Simulation summary

formula, symmetry, theory, total energy with respect to the R-3c structure [meV atom⁻¹]
InF3, Pm-3m, DFT-PBEsol, 14.72